[GGA-PBEsol] ordered Hf0.5ZrTi0.5N (space group No. 38): formation enthalpy = -1.36 eV/atom
[HSE06 hybrid DFT] InLaF6 (space group No. 225), +2% (001) biaxial strain (remark: without LO-TO splitting): ω_max(Γ) = 559 cm^-1